Calculated properties

Compound  Symmetry  System  Theory  Result
BaCaLaZnO4F  Fmmm  -  PBE0  formation enthalpy -2.93 eV per atom
tetragonal scheelite BiVO4  -  (101) surface  r2SCAN+U  ionization potential (IP) 6.30 eV